Compound & Symmetry & Case & Method & Result \\
\hline
TaNb$_2$Co$_8$Ni & Pmm2 & - & PET-OMat-S (machine-learned potential) & shear modulus (Hill average) 112.4 GPa; Young's modulus (Hill average) 285.6 GPa; Poisson's ratio (Hill average) 0.271 \\
tantalum mononitride (TaN) & P$\bar{6}$2m & (10$\bar{1}$0) surface plane, t$_{film}$ = 16.5 Å & GGA-PBEsol & mean distance to the nearest neighbour 2.075 Å; distance between the film's outermost nuclei 14.61 Å; shortest distance between two atoms 2.036 Å \\
Hf$_2$ZrTiO$_8$ & Cmm2 & neutral O vacancy (site 2 of 4), cell size N$_{atoms}$ = 24 & GGA-PBEsol & computed widest gap near the Fermi level 2.526 eV; computed gap between filled and empty levels 0.027 eV \\
NiAs-type CrTe & P63/mmc & (10-10) surface, 10.5 Å film & GGA-PBEsol & work function 4.55 eV \\